Simulation summary

Calculations on SnCu<sub>2</sub>La<sub>2</sub>Si [P-6m2, hexagonal] with r2SCAN yield a (ρλ)_max (worst transport axis) of 209 ×10⁻¹⁶ Ω m².